orthorhombic Sc₃Se₂S (Immm), (100) slab, 9.4 Å thick layer / GGA-PBEsol / density of states N(E) averaged over approximately EF ± 0.2 eV: 0.683 states/eV per atom
monoclinic RbKAuSb (P2₁/m) / DSH / calculated maximum gap around the Fermi energy: 1.905 eV / calculated energy gap between occupied and unoccupied states: 1.905 eV
trigonal RaGaAs (P3m1), (11-20) slab, 6.5 Å thick layer / r²SCAN / calculated E_gap: 0.4 eV
hexagonal CuSe₂ (copper diselenide) (P6₃/mmc), (10-10) slab, 9.8 Å thick layer / SCAN+rVV10 / density of states N(E) averaged over approximately EF ± 0.2 eV: 0.550 states/eV per atom
Fr4RbBr5 (Immm) / r²SCAN+SOC (remark: doubtful: it includes the strain energy of another functional's geometry) / ΔEf: -2.0 eV per atom
Ag3CuAl2 (P4mm), (110) surface, 6.4 Å film / GGA-PBEsol (remark: doubtful: the k-mesh, or the interpolation on it, may be too coarse) / work function Φ: 4.4 eV
monoclinic Cu₄ZnCdSn₂S₈ (C2) / HSE / Cu₂ZnSnS₄–Cu₂CdSnS₄ mixing energy (I-4 endmembers as reference): 3.688 meV/atom
orthorhombic SrAu₂SnS₄ (I222) / HSE / calculated E_gap: 1.4 eV
orthorhombic WSSe (Pmma), freestanding sheet, 4L / rVV10 / ionisation energy: 5.1 eV
In5GaP4As2 (P-4m2), Ge substituting for In (next to 2 As and 2 P), 1 in 10 / rMS-RPBEl (remark: doubtful: it includes the strain energy of another functional's geometry) / substitution energy E_sub: 1.1 eV
monoclinic In₃Se₂S (C2/m), I on the S site (I(S)), 1 in every 6 substituted / DFT-LDA / calculated maximum gap around the Fermi energy: 0.375 eV / calculated energy gap between occupied and unoccupied states: 0.000 eV
BaNiSnGe2 (I4mm) / HSE / density of states N(E) averaged over approximately EF ± 0.2 eV: 0.324 states/eV per atom
tetragonal MoCu (P4/mmm), (110) slab, 5.4 Å thick layer / DFT-LDA / E_surf: 3.1 J/m^2
monoclinic Y₅CS₅ (C2/m), (100) slab, 11.5 Å thick layer / HISS / calculated E_gap: 0.0 eV
rhombohedral MgYSc₂Zn₄ (R-3m), La on the Y site (La(Y)), 25% La doping / r²SCAN / density of states N(E) averaged over approximately EF ± 0.4 eV: 0.586 states/eV per atom
TiWO3 (C2/m), (100) surface, 5.2 Å film / r²SCAN / E_surf: 1.4 J/m^2